{"compound": "V2N", "space_group": "P-31m", "system": "interstitial Li", "method": "PBEsol on r2SCAN geometries", "remark": "not checked against measurements", "Li defect formation energy (reference: elemental bulk Li) [eV]": 3.77}